Simulation summary

As vacancy near the interface of Al2O3 on cation-terminated In0.5Ga0.5As(001), interface 1 (Al2O3 on the upper cation-terminated (001) face of In0.5Ga0.5As), 7.9 Å into In0.5Ga0.5As, bonded to 2 Ga + 2 In by TASK (remark: one site in one model; a metastable level in HSE06; not converged with the cell's size; the same calculation in HSE06 missed its lab check) -> E(0/-1) − E_V, with E_V of In0.5Ga0.5As 0.64 eV